{"formula": "SiHI adspecies on the Si termination of tetragonal WSi2(112)", "xc": "RPBE//rev-vdW-DF2", "remark": "the same calculation in rev-vdW-DF2 missed its lab check", "E_form (ref. SiH4(g), HI(g), H2(g)) [eV]": -0.97}